Calculated properties

r²SCAN gives Ti₂CSb (11-20) (P6₃/mmc) (8.0 Å film) a surface energy of 1.68 J/m².
HSE06 gives the (100) surface of In6GaSn2 (C2/m) (18.6 Å film) (remark: doubtful: it includes the strain energy of another functional's geometry) a surface energy of 0.45 J/m².
HSE06 predicts that the (001) surface of Hf2ZnC (Cmcm) (4.5 Å film) (remark: doubtful: it includes the strain energy of another functional's geometry) has a surface energy of 1.80 J/m².
HSE06 gives Ir₈Mo (100) (I4/mmm) (12.2 Å film) (remark: doubtful: it includes the strain energy of another functional's geometry) a surface energy of 3.41 J/m².
EAM (force field) predicts that the (110) surface of CoPtNi2 (P4mm) (7.4 Å film) has a surface energy of 2.26 J/m².
HSE12s predicts that BiCdKCl₆ (11-20) (P312) (3.5 Å film) (remark: doubtful: it includes the strain energy of another functional's geometry) has a surface energy of 0.19 J/m².
SevenNet-0 (machine-learned potential) predicts that full-Heusler Co₂CrGe (110) (4.0 Å film) has a surface energy of 1.77 J/m².
PBEsol gives the (100) surface of Li3UO4 (I4/mmm) (8.9 Å film) a surface energy of 0.69 J/m².
r²SCAN gives AuInAs₂ (010) (C2/m) (3.7 Å film) a surface energy of 0.50 J/m².
PBEsol gives the (110) surface of half-Heusler ScNiBi (F-43m) (4.4 Å film) a surface energy of 1.25 J/m².
MACE-MPA-0 (machine-learned potential) gives WUC₂ (001) (Pnma) (11.0 Å film) a surface energy of 2.89 J/m².
SG4 predicts that the (110) surface of Ba2Ir3O8 (C2/m) (5.6 Å film) (remark: doubtful: it includes the strain energy of another functional's geometry) has a surface energy of 0.70 J/m².
EAM (force field) predicts that NiCo₂Ta (0001) (R-3m) (12.3 Å film) has a surface energy of 2.05 J/m².
r²SCAN predicts that Ga₂WHf₂ (100) (P4/mbm) (10.3 Å film) has a surface energy of 2.61 J/m².
r²SCAN gives In₃P₂As (100) (Pmn2₁) (4.2 Å film) a surface energy of 0.54 J/m².
PBEsol gives Sn₂Ge₃Se₄Te (010) (Cm) (8.2 Å film) a surface energy of 0.31 J/m².